## diamond cubic silicon [Fd-3m], Rh on a lattice site (Rh_{Si}), total magnetic moment 1 μB for q = 0 and 0 μB for q = -1
HISS results
remark: such values missed their lab check
E_rel (q = 0, from the q = -1 geometry): 0.21 eV
Huang–Rhys S of the final charge state 0 after a vertical transition at the geometry of charge state -1: 11
effective harmonic phonon energy of the q = 0 potential energy curve in the 0/-1 configuration coordinate diagram: 18 meV
E_rel (q = -1, from the q = 0 geometry): 0.20 eV
Huang–Rhys S of the final charge state -1 after a vertical transition at the geometry of charge state 0: 11
effective harmonic phonon energy of the q = -1 potential energy curve in the 0/-1 configuration coordinate diagram: 19 meV

## alpha-quartz silicon dioxide, Hf–vacancy defect pair (Hf_{Si}–V_{O}), spin-polarized, total moment 0 μB at charge state +2 and 1 μB at charge state +1, not the lowest-energy structure but a metastable one at charge state +1
HSE06 results
remark: it has rearranged away from the named sites; one charge is never the lowest (negative U); an unsure charge correction; such values missed their lab check
E_rel (q = +2, from the q = +1 geometry): 1.38 eV
E_rel (q = +1, from the q = +2 geometry): 2.16 eV

## C [Fd-3m], Mo on C's site, net spin 0 μB at charge +2 and 1 μB at charge +1
HSE06 results
remark: such values missed their lab check
E_rel (q = +2, from the q = +1 geometry): 1.13 eV
Huang–Rhys S of the final charge state +2 after a vertical transition at the geometry of charge state +1: 27
effective harmonic phonon energy of the q = +2 potential energy curve in the +2/+1 configuration coordinate diagram: 42 meV
E_rel (q = +1, from the q = +2 geometry): 0.61 eV
Huang–Rhys S of the final charge state +1 after a vertical transition at the geometry of charge state +2: 23
effective harmonic phonon energy of the q = +1 potential energy curve in the +2/+1 configuration coordinate diagram: 27 meV

## monoclinic hafnium dioxide [P2_1/c], As substitutional on O (As_{O}), on O bonded to 3 Hf at 2.08 Å on average, magnetization 0 μB per cell at charge +5 and 1 μB per cell at charge +4, not the lowest-energy form at charge +4
HSE06 results
remark: it has rearranged away from the named sites; one charge is never the lowest (negative U); such values missed their lab check
E_rel (q = +5, from the q = +4 geometry): 2.29 eV
Huang–Rhys S of the final charge state +5 after a vertical transition at the geometry of charge state +4: 55
effective harmonic phonon energy of the q = +5 potential energy curve in the +5/+4 configuration coordinate diagram: 39 meV
E_rel (q = +4, from the q = +5 geometry): 1.11 eV
Huang–Rhys S of the final charge state +4 after a vertical transition at the geometry of charge state +5: 52
effective harmonic phonon energy of the q = +4 potential energy curve in the +5/+4 configuration coordinate diagram: 17 meV

## InGaZnO4 (IGZO) [P2/m], Se substitutional on O (Se_{O}), cation-ordered structure, O site coordinated by 2 Ga + 2 Zn (mean distance 2.03 Å), total magnetic moment 0 μB for q = +2 and 1 μB for q = +1
HISS results
remark: one charge is never the lowest (negative U); from an extrapolated curve; such values missed their lab check
E_rel (q = +1, from the q = +2 geometry): 2.95 eV

## hexagonal gallium(III) nitride, Nb substitutional on Ga (Nb_{Ga}), total magnetic moment 0 μB for q = +2 and 1 μB for q = +1
HISS results
remark: such values missed their lab check
E_rel (q = +2, from the q = +1 geometry): 0.75 eV
Huang–Rhys S of the final charge state +2 after a vertical transition at the geometry of charge state +1: 13
effective harmonic phonon energy of the q = +2 potential energy curve in the +2/+1 configuration coordinate diagram: 53 meV
E_rel (q = +1, from the q = +2 geometry): 0.73 eV
Huang–Rhys S of the final charge state +1 after a vertical transition at the geometry of charge state +2: 13
effective harmonic phonon energy of the q = +1 potential energy curve in the +2/+1 configuration coordinate diagram: 50 meV

## α-germanium, Ag on a lattice site (Ag_{Ge}), total magnetic moment 2 μB for q = -1 and 1 μB for q = -2
DD-r2SCAN results
remark: the spin is unsure; such values missed their lab check
E_rel (q = -1, from the q = -2 geometry): 0.06 eV
Huang–Rhys S of the final charge state -1 after a vertical transition at the geometry of charge state -2: 6.8
effective harmonic phonon energy of the q = -1 potential energy curve in the -1/-2 configuration coordinate diagram: 8 meV
E_rel (q = -2, from the q = -1 geometry): 0.07 eV
Huang–Rhys S of the final charge state -2 after a vertical transition at the geometry of charge state -1: 6.6
effective harmonic phonon energy of the q = -2 potential energy curve in the -1/-2 configuration coordinate diagram: 11 meV

## beta-silicon nitride [P6_3/m], Si self-interstitial (Si_{i}), total magnetic moment 0 μB for q = -2 and 1 μB for q = -3
r2SCAN results
remark: a lower electronic state was found; from an extrapolated curve; such values missed their lab check
E_rel (q = -3, from the q = -2 geometry): 0.49 eV